gallium zinc oxide (amorphous, 1 Ga per 5 Zn), Zn atom (bonded to 3 O; to 4 O without the defect; 1.68 Å from the defect) at an O vacancy (charge 0; the missing O was bonded to 4 Zn; nearest metals Zn at 1.6 Å, Zn at 1.7 Å, Zn at 1.7 Å, Zn at 2.0 Å and Zn at 3.1 Å) | DFT-r2SCAN (remark: such values missed their lab check; a learned potential made the glass; the sign means little, as η is near 1) | ⁶⁷Zn quadrupolar coupling constant C_Q -16.7 MHz | ηQ 0.91